Simulation summary

An O atom (bonded to 2 In and 2 Ga; to 1 In and 2 Ga without the defect; 2.74 Å from the defect) at an O vacancy (charge 0; the missing O was bonded to 1 In and 2 Ga; nearest metals Ga at 1.6 Å, Ga at 1.7 Å, In at 2.0 Å, Ga at 3.0 Å and Ga at 3.3 Å) in a-InGaZnO (In:Ga:Zn = 1:4:1) was studied in r2SCAN meta-GGA (remark: such values missed their lab check; a learned potential made the glass), where its ¹⁷O NMR quadrupolar coupling parameter C_Q equals -3.12 MHz and its asymmetry η_Q of the quadrupole coupling tensor equals 0.49. Within HSE06 on r2SCAN geometries, an O atom (bonded to 1 Ga and 2 Zn; 2.77 Å from the defect) at an O vacancy (charge +2; the missing O was bonded to 2 Ga and 2 Zn; nearest metals Ga at 1.8 Å, Ga at 2.4 Å, Zn at 2.5 Å, Zn at 2.8 Å and Zn at 2.8 Å) in amorphous Ga-Zn oxide (Ga:Zn = 1:1) (remark: such values missed their lab check; a learned potential made the glass; includes a lasting rearrangement of the glass) is found to have a ¹⁷O NMR quadrupolar coupling parameter C_Q of 5.44 MHz. Within r2SCAN meta-GGA, an O atom (bonded to 2 In and 1 Ga; 3.17 Å from the defect) at an O vacancy (charge 0; the missing O was bonded to 1 In and 2 Ga; nearest metals Ga at 1.4 Å, Ga at 2.0 Å, In at 2.1 Å, Ga at 3.4 Å and Ga at 3.4 Å) in amorphous In-Ga oxide (In:Ga = 1:2) (remark: such values missed their lab check; a learned potential made the glass) is found to have a ¹⁷O NMR quadrupolar coupling parameter C_Q of 5.13 MHz and an asymmetry η_Q of the quadrupole coupling tensor of 0.64. An O atom (bonded to 2 In and 1 Ga at 1.79 to 2.17 Å) in a-InGaZnO (In:Ga:Zn = 10:1:1) (no defects, quench #2) was studied in r2SCAN meta-GGA (remark: such values missed their lab check; a learned potential made the glass), where its ¹⁷O NMR quadrupolar coupling parameter C_Q equals 5.47 MHz and its asymmetry η_Q of the quadrupole coupling tensor equals 0.28. Within r2SCAN meta-GGA, an O atom (bonded to 3 In and 1 Zn; 2.62 Å from the defect) at interstitial H (charge -1; as H on metal; nearest metals In at 1.8 Å, In at 2.1 Å, Zn at 2.5 Å, Ga at 2.5 Å and Zn at 3.2 Å) in amorphous In-Ga-Zn oxide (In:Ga:Zn = 4:2:3) (remark: such values missed their lab check; a learned potential made the glass; usually not the lowest form at this charge) is found to have a ¹⁷O NMR quadrupolar coupling parameter C_Q of 3.78 MHz and an asymmetry η_Q of the quadrupole coupling tensor of 0.63. Within HSE06 on r2SCAN geometries, an O atom (bonded to 3 Ga at 1.84 to 1.99 Å) in amorphous Ga2O3 (no defects, quench #4) (remark: such values missed their lab check; a learned potential made the glass) is found to have a ¹⁷O NMR quadrupolar coupling parameter C_Q of 5.43 MHz. An O atom (bonded to 2 In and 1 Zn; 3.23 Å from the defect) at an O vacancy holding one H (charge +1; as H on metal; the missing O was bonded to 3 In and 1 Ga; nearest metals Ga at 1.9 Å, In at 2.5 Å, In at 2.5 Å, In at 2.6 Å and Ga at 3.3 Å) in InGaZnO4 (amorphous, low density, 5.53 g/cm³) was studied in r2SCAN meta-GGA (remark: such values missed their lab check; a learned potential made the glass), where its ¹⁷O NMR quadrupolar coupling parameter C_Q equals 4.86 MHz and its asymmetry η_Q of the quadrupole coupling tensor equals 0.59. Within LAK on r2SCAN geometries, an O atom (bonded to 2 Ga and 1 Zn; 3.00 Å from the defect) at an O vacancy holding one H (charge +1; as H on metal; the missing O was bonded to 3 Ga; nearest metals Ga at 1.7 Å, Ga at 1.9 Å, Ga at 2.0 Å, Zn at 3.5 Å and Zn at 3.5 Å) in a-InGaZnO (In:Ga:Zn = 1:3:2) (remark: such values missed their lab check; a learned potential made the glass) is found to have a ¹⁷O NMR quadrupolar coupling parameter C_Q of 5.27 MHz.